Simulation summary

## orthorhombic MnCaOSe (Cmc21)
DFT (r2SCAN) results
hole mass (along b): 2.0 m_e
hole mass (along c): 3.0 m_e
hole mass (along a): 4.3 m_e

## monoclinic Sc6Ge2SiTe3 (C2/m)
DFT (r2SCAN) results
mean Bader charge (Sc): 1.60 e
mean Bader charge (Ge): -1.90 e
mean Bader charge (Si): -1.92 e
mean Bader charge (Te): -1.29 e

## cubic ZnIrMgSc (F-43m)
DFT (r2SCAN) results
volume: 16.4 Å³ per atom

## monoclinic Ru2NbTa6 (C2/m)
DFT (r2SCAN) results
formation energy: -0.24 eV per atom

## orthorhombic Al9Pt2Y3 (Immm)
DFT (r2SCAN) results
calculated band gap: 0.00 eV

## hexagonal Ta3PbS6 (P63/mcm)
DFT (r2SCAN) results
unscreened plasma energy of free electrons: 2.29 eV
least unscreened plasma energy over polarisations: 0.68 eV
lowest plasmon: 0.85 eV
interband onset: 0.38 eV
width of clear window above plasmon: 0.50 eV
sunlight absorbed by an opaque piece: 68 %

## monoclinic RuBiTe (P21/c)
DFT (r2SCAN) results
nearest neighbours (Ru–Te): 2.59 Å
nearest neighbours (Bi–Ru): 2.77 Å

## TlLaTeS (R-3m)
r²SCAN+rVV10 results
calculated band gap: 1.50 eV

## tetragonal FeLi2F6 (P42/mnm)
r²SCAN+U results
hole mass (in the ab plane): 18 m_e

## tetragonal Cu2PS4 (I-42m)
DFT (r2SCAN) results
mean Bader basin volume (Cu): 13.3 Å³
mean Bader basin volume (P): 10.5 Å³
mean Bader basin volume (S): 24.8 Å³

## monoclinic C12H20Cl2N2O2Pd (P21)
r²SCAN+rVV10 results
electron mass (along a): 6.2 m_e

## TeSe2 (P1)
r²SCAN+rVV10 results
gap slope with pressure: -56.6 meV/GPa
calculated gap slope with log volume: 1.01 eV
calculated least direct gap slope with log volume: 0.64 eV
hydrostatic bulk modulus: 17.9 GPa

## BaFeIrP2 (I-4m2)
DFT (r2SCAN) results
plasma frequency: 2.30 eV
rms Fermi velocity: 2.39 ×10⁵ m/s
resistivity times mean free path: 24.4 ×10⁻¹⁶ Ω m²
lowest plasma frequency: 1.75 eV
highest plasma frequency: 2.54 eV
resistivity times mean free path along best axis: 20.6 ×10⁻¹⁶ Ω m²

## orthorhombic HfEuS3 (Pnma)
DFT (r2SCAN) results
shear modulus: 42.9 GPa
Young's modulus: 109 GPa
Poisson ratio: 0.27
density: 6.28 g/cm³
hydrostatic bulk modulus: 76.3 GPa
universal anisotropy index: 0.43

## orthorhombic RhScSi (Pnma)
DFT (r2SCAN) results
interband ε2 (3 eV): 14
interband ε2 (5 eV): 8.7

## orthorhombic InAg5La6 (Cmmm)
DFT (r2SCAN) results
permittivity at 633 nm (ε1): -4.3
permittivity at 633 nm (ε2): 14